RPBE//rev-vdW-DF2 predicts that HCl/CoSi2(111) (Si termination, SiCl precoverage 5.4 nm⁻²) (1.12 nm² of surface per periodic cell) (remark: the same calculation in rev-vdW-DF2 missed its lab check on clean surfaces) has an adsorption energy ΔE_ads (exothermic negative) of 0.11 eV and an adsorption energy relative to that on the clean surface (positive = destabilized) of 0.11 eV. optB88-vdW//rev-vdW-DF2 predicts that cyclo[C(CHCH3)CHCHCHCH] adsorbed on Al-terminated RuAl(100) precovered with 7.4 Al per nm² (1.07 nm² of surface per periodic cell) (remark: the same calculation in rev-vdW-DF2 missed its lab check on clean surfaces; an adsorbed state may be short-lived) has an adsorption energy ΔE_ads (exothermic negative) of -2.05 eV and an adsorption energy relative to that on the clean surface (positive = destabilized) of 0.63 eV. optB88-vdW//rev-vdW-DF2 gives Hdmap adsorbed on Ni/Si-terminated NiSi(111) (Hdmap: 1-dimethylamino-2-propanol) (remark: the same calculation in rev-vdW-DF2 missed its lab check) an adsorption energy ΔE_ads (exothermic negative) of -1.40 eV and an energy of formation from CH4(g), H2O(g), NH3(g) and H2(g) of 3.08 eV. r2SCAN+rVV10 gives adsorbed HCOOH on bare amorphous InGaZnO4 (adsorbed without dissociation, 0.86/nm²) (remark: not checked against measurements; one small patch, and a learned potential made the glass; at best metastable, as a reacted form is lower in r2SCAN+rVV10) an adsorbate binding energy Eb (more negative = stronger binding) of -1.50 eV.